DFT results

SnIn2GeP4 [Fmm2] by r2SCAN meta-GGA -> a-axis lattice constant 7.963 angstrom, cell length b 9.392 angstrom, length of lattice vector c 10.32 angstrom